crystal	space group	functional	result
cubic ZnCu7	Fm-3m	DFT (r2SCAN)	first-neighbor distance r(Cu–Cu) 2.55 Å; d_NN(Cu–Zn) 2.55 Å
hexagonal Rh2Mg3Sr	P6/mmm	DFT (r2SCAN)	d_NN(Mg–Rh) 2.66 Å; d_NN(Sr–Rh) 3.16 Å
rhombohedral Y2PTe	R-3m	r²SCAN+rVV10	d_NN(Y–P) 2.80 Å; d_NN(Y–Te) 3.12 Å
orthorhombic GaPtScSi	Amm2	DFT (r2SCAN)	d_NN(Pt–Si) 2.45 Å; d_NN(Ga–Si) 2.50 Å; d_NN(Sc–Pt) 2.74 Å
monoclinic InF4	C2/m	r²SCAN+rVV10	first-neighbor distance r(F–F) 1.40 Å; d_NN(In–F) 2.09 Å
orthorhombic Sc3Y	Pmm2	DFT (r2SCAN)	first-neighbor distance r(Sc–Sc) 3.31 Å; d_NN(Y–Sc) 3.37 Å
rhombohedral Zn16IrLa2	R3m	DFT (r2SCAN)	first-neighbor distance r(Zn–Zn) 2.54 Å; d_NN(Ir–Zn) 2.63 Å; d_NN(La–Ir) 3.06 Å; d_NN(La–Zn) 3.19 Å
monoclinic BiBa4AsI2	P2/m	r²SCAN+rVV10	d_NN(Ba–As) 3.28 Å; d_NN(Ba–Bi) 3.41 Å; d_NN(Ba–I) 3.65 Å
orthorhombic CuTmPbSe3	Pnma	DFT (r2SCAN)	d_NN(Cu–Se) 2.42 Å; d_NN(Tm–Se) 2.81 Å; d_NN(Pb–Se) 3.14 Å
tetragonal ordered Hf1.5Zr0.5Zn	P4/mmm	DFT (r2SCAN)	d_NN(Hf–Zn) 2.85 Å; d_NN(Hf–Zr) 3.14 Å
cubic GaCuIrRh	F-43m	DFT (r2SCAN)	d_NN(Ir–Cu) 2.58 Å; d_NN(Rh–Cu) 2.58 Å; d_NN(Rh–Ga) 2.58 Å
triclinic FeMn5MgO12	P1	r²SCAN+U+rVV10	d_NN(Mn–O) 1.85 Å; d_NN(Fe–O) 1.97 Å; d_NN(Mg–O) 2.07 Å
rhombohedral AlGa6Zn8	R-3	DFT (r2SCAN)	first-neighbor distance r(Zn–Zn) 2.52 Å; d_NN(Zn–Ga) 2.54 Å; d_NN(Zn–Al) 2.58 Å
hexagonal Bi2AuSc6	P-62m	DFT (r2SCAN)	d_NN(Sc–Au) 2.77 Å; d_NN(Sc–Bi) 3.03 Å
tetragonal Rh2Ni2AsP	P4mm	DFT (r2SCAN)	d_NN(Rh–P) 2.24 Å; d_NN(Ni–P) 2.26 Å; d_NN(Rh–As) 2.36 Å
CaMg5Cl12	C2/m	r²SCAN+rVV10	d_NN(Mg–Cl) 2.50 Å; d_NN(Ca–Cl) 2.69 Å
Zr10MoBi5	I422	DFT (r2SCAN)	d_NN(Mo–Bi) 2.85 Å; first-neighbor distance r(Zr–Zr) 2.85 Å; d_NN(Zr–Mo) 2.93 Å; d_NN(Zr–Bi) 3.00 Å
RbAuUSeS2	Cmcm	r²SCAN+rVV10	d_NN(Au–S) 2.41 Å; d_NN(Au–Se) 2.73 Å; d_NN(U–S) 2.75 Å; d_NN(Rb–Se) 3.37 Å
cubic Ga8Rh4Sc3	Fm-3m	DFT (r2SCAN)	d_NN(Rh–Ga) 2.55 Å; d_NN(Sc–Ga) 2.75 Å; d_NN(Sc–Rh) 2.80 Å
LiAg2IrF8	P2/m	r²SCAN+rVV10	d_NN(Li–F) 1.80 Å; d_NN(Ir–F) 1.92 Å; d_NN(Ag–F) 2.20 Å
orthorhombic Ni4Y3Si4	Immm	DFT (r2SCAN)	d_NN(Ni–Si) 2.42 Å; first-neighbor distance r(Si–Si) 2.46 Å; d_NN(Y–Si) 2.85 Å
cubic Co2MnMg3	Fd-3m	DFT (r2SCAN)	d_NN(Mn–Co) 2.45 Å; d_NN(Mg–Co) 2.84 Å
tetragonal InPd2Mg2	P4/mbm	DFT (r2SCAN)	d_NN(Mg–Pd) 2.69 Å; d_NN(Pd–In) 2.79 Å
monoclinic Th2NaK3O6	C2/c	DFT (r2SCAN)	d_NN(Th–O) 2.34 Å; d_NN(Na–O) 2.60 Å; d_NN(K–O) 2.68 Å
In2CrSnBr6	P-1	r²SCAN+U+rVV10	d_NN(Cr–Br) 2.50 Å; d_NN(Sn–Br) 2.74 Å; d_NN(In–Br) 3.04 Å
Ag2Ni3Cl8	C2/m	r²SCAN+U	d_NN(Ni–Cl) 2.39 Å; d_NN(Ag–Cl) 2.57 Å
Tl2MgCoF6	Fm-3m	r²SCAN+U	d_NN(Mg–F) 2.03 Å; d_NN(Co–F) 2.08 Å; d_NN(Tl–F) 2.90 Å
rhombohedral Au8Ag3Sr	R3m	DFT (r2SCAN)	first-neighbor distance r(Au–Au) 2.73 Å; first-neighbor distance r(Ag–Ag) 2.95 Å; d_NN(Ag–Au) 3.00 Å; d_NN(Sr–Au) 3.23 Å
trigonal ZrRh2Sr4O9	P321	DFT (r2SCAN)	d_NN(Rh–O) 2.03 Å; d_NN(Zr–O) 2.10 Å; d_NN(Sr–O) 2.41 Å
monoclinic MnZn2S3	Cc	DFT (r2SCAN)	d_NN(Zn–S) 2.34 Å; d_NN(Mn–S) 2.39 Å
orthorhombic Fe10Cr2Y	Immm	DFT (r2SCAN)	first-neighbor distance r(Cr–Cr) 2.22 Å; first-neighbor distance r(Fe–Fe) 2.41 Å; d_NN(Y–Fe) 2.98 Å
orthorhombic Sn2Pt5Rh	Pbam	DFT (r2SCAN)	d_NN(Rh–Sn) 2.78 Å; d_NN(Pt–Sn) 2.80 Å; first-neighbor distance r(Pt–Pt) 2.82 Å